Computed values

formula; symmetry; case; theory; average volume per atom [Å^3/atom]
CuPt-ordered GaAlAs2; R3m; at 1 GPa; DFT-LDA; 22.0